Calculated properties

YSc3C2S2 (P3m1) / r2SCAN meta-GGA / volume 16.3 Å³/atom